DFT results

acetylacetone (enol) adsorbed on fluorinated β-Ga2O3(010), with 2.9 terminal F and 8.7 bridging F per nm², 0.73 intact molecules per nm²
functional: ωB97M-V//r²SCAN+rVV10
remark: not checked against measurements; the surface is metastable, as it has a lower form
adsorption energy, defined as E(adsorbate/surface) − E(surface) − E(free adsorbate): -2.06 eV

TiF4 adsorbate on a fluorinated m-HfO2(-111) slab, 18.3 F atoms/nm², 0.76 intact molecules per nm²
functional: r²SCAN+rVV10
remark: not checked against measurements; the surface is metastable, as it has a lower form; a bond of the surface opens
adsorption energy, defined as E(adsorbate/surface) − E(surface) − E(free adsorbate): -1.03 eV

trimethyl(pyrrolidino)silane adsorbed on α-cristobalite SiO2(101) with 2.4 OSiMe3 and 2.4 OH per nm², 0.61 intact molecules per nm²
functional: r²SCAN+rVV10
remark: not checked against measurements; distant slab atoms move, so it may depend on the cell's size; one of several forms of this termination
adsorption energy, defined as E(adsorbate/surface) − E(surface) − E(free adsorbate): -0.65 eV

TMSCl adsorbed on the clean Ta(110) surface, 0.81 intact molecules per nm²
functional: rev-vdW-DF2
remark: the same calculation in r2SCAN+rVV10 missed its lab check; at best metastable, as a reacted form is lower in r2SCAN+rVV10
adsorption energy, defined as E(adsorbate/surface) − E(surface) − E(free adsorbate): -0.65 eV

CH4 adsorbed on Si-terminated MnP-type RhSi(011) (axes b < a < c)
functional: optB88-vdW//rev-vdW-DF2
remark: the same calculation in rev-vdW-DF2 missed its lab check
energy of adsorption (negative = exothermic): -0.20 eV

HBr on Br-precovered Mo(110) (3.6 Br/nm²), supercell area of 1.12 nm²
functional: RPBE//rev-vdW-DF2
remark: the same calculation in rev-vdW-DF2 missed its lab check on clean surfaces
energy of adsorption (negative = exothermic): 0.13 eV
adsorption energy penalty vs. the clean surface (positive = weaker binding): 0.08 eV

CH3CH(CH3)NH2 on Ni/Si-terminated NiSi(111)
functional: r²SCAN+rVV10//rev-vdW-DF2
remark: the same calculation in rev-vdW-DF2 missed its lab check
energy of adsorption (negative = exothermic): -1.80 eV
ΔE_form with CH4, NH3 and H2 gases as the energy reference: 0.54 eV

PH3 adsorbed on the Si-terminated (112) surface of tetragonal MoSi2
functional: optB88-vdW//rev-vdW-DF2
remark: the same calculation in rev-vdW-DF2 missed its lab check
energy of adsorption (negative = exothermic): -0.60 eV

H2S(ads) on β-Si3N4(0001), surface termination 6.0 OH/nm² + 6.0 NH/nm², 0.67 intact molecules per nm²
functional: RPA@PBEsol//r²SCAN+rVV10
remark: not checked against measurements; the surface is metastable, as it has a lower form
adsorption energy, defined as E(adsorbate/surface) − E(surface) − E(free adsorbate): -0.23 eV

AlF/Rh(111)
functional: RPBE//rev-vdW-DF2
remark: the same calculation in rev-vdW-DF2 missed its lab check
energy of adsorption (negative = exothermic): -2.78 eV
formation energy relative to Al(s), HF(g) and H2(g): -2.72 eV

octafluorocyclobutane adsorbed on amorphous Al2O3 with 7.2 OH per nm², 0.90 intact molecules per nm²
functional: r²SCAN+rVV10
remark: not checked against measurements; one small patch, and a learned potential made the glass; the surface is metastable, as it has a lower form; a bond of the surface opens
adsorption energy, defined as E(adsorbate/surface) − E(surface) − E(free adsorbate): -0.76 eV

HBr(ads) on bare monoclinic-phase ZrO2(-111), 0.75 intact molecules per nm²
functional: HSE06-D3//r²SCAN+rVV10
remark: not checked against measurements; at best metastable, as a reacted form is lower in r2SCAN+rVV10
adsorption energy, defined as E(adsorbate/surface) − E(surface) − E(free adsorbate): -0.51 eV

SiCl(CH3)3/Ru(0001)
functional: rev-vdW-DF2
remark: this method missed its lab check
energy of adsorption (negative = exothermic): -0.70 eV
energy of formation from CH4(g), SiH4(g), HCl(g) and H2(g): -1.05 eV

HCl on the fully Si–H terminated Si(110) surface, 0.80 intact molecules per nm²
functional: RPA+rSE@PBEsol//r²SCAN+rVV10
remark: not checked against measurements
adsorption energy, defined as E(adsorbate/surface) − E(surface) − E(free adsorbate): -0.12 eV

NHNH adsorbed on Hf/N-terminated HfN(100)
functional: optB88-vdW//rev-vdW-DF2
remark: the same calculation in rev-vdW-DF2 missed its lab check; the program warned about an electronic state
energy of adsorption (negative = exothermic): -3.21 eV
ΔE_form (ref. NH3(g) and H2(g)): -0.04 eV

H2S on the bare GaAs(110) surface, 0.74 intact molecules per nm²
functional: RPA+rSE@PBEsol//r²SCAN+rVV10
remark: this method missed its lab check
adsorption energy, defined as E(adsorbate/surface) − E(surface) − E(free adsorbate): -0.75 eV

ZnEt2 adsorbed on fluorinated bixbyite In2O3(111), with 10.1 F per nm², 0.56 intact molecules per nm²
functional: rev-vdW-DF2//r²SCAN+rVV10
remark: not checked against measurements; the gap nearly closes, so it's sensitive to the cell and method; one of several forms of this termination; at best metastable, as a reacted form is lower in r2SCAN+rVV10
adsorption energy, defined as E(adsorbate/surface) − E(surface) − E(free adsorbate): -1.42 eV

NH3 on δ-Ni2Si(100), Ni-terminated, in the b < a < c axis setting
functional: r²SCAN+rVV10//rev-vdW-DF2
remark: the same calculation in rev-vdW-DF2 missed its lab check
energy of adsorption (negative = exothermic): -1.37 eV

Rh(acac)3 adsorbed on Al/Rh-terminated RhAl(110), acac: acetylacetonate
functional: optB88-vdW//rev-vdW-DF2
remark: the same calculation in rev-vdW-DF2 missed its lab check
energy of adsorption (negative = exothermic): -1.27 eV
ΔE_f [Rh(s), CH4(g), H2O(g), H2(g) reference]: 14.86 eV

CH3C(O)CHCO adsorbed on Cu(111)
functional: RPBE//rev-vdW-DF2
remark: the same calculation in rev-vdW-DF2 missed its lab check
energy of adsorption (negative = exothermic): 0.23 eV
ΔE_form with CH4, H2O and H2 gases as the energy reference: 6.97 eV

OH adsorbed on bare Al(111), coverage 0.91 per nm², intact
functional: r²SCAN+rVV10
remark: this method missed its lab check
adsorption energy, defined as E(adsorbate/surface) − E(surface) − E(free adsorbate): -3.94 eV

N2 on NH-terminated TiN(111), with 1 ML NH in the next-layer N sites, 1.08 intact molecules per nm²
functional: r²SCAN+rVV10
remark: not checked against measurements; an idealized termination
adsorption energy, defined as E(adsorbate/surface) − E(surface) − E(free adsorbate): -0.12 eV

MoO2Cl2 on hydroxylated hexagonal La2O3(0001) at 10.0 OH nm⁻², 0.83 intact molecules per nm²
functional: RPBE-D3//r²SCAN+rVV10
remark: not checked against measurements; partly dissociated, with a bond stretched by over 18%; one of several forms of this termination; the surface is metastable, as it has a lower form; a bond of the surface opens
adsorption energy, defined as E(adsorbate/surface) − E(surface) − E(free adsorbate): -2.54 eV

HfCl4(ads) on bare monoclinic-phase WO3(001), 0.92 intact molecules per nm²
functional: HSE06-D3//r²SCAN+rVV10
remark: not checked against measurements
adsorption energy, defined as E(adsorbate/surface) − E(surface) − E(free adsorbate): -1.29 eV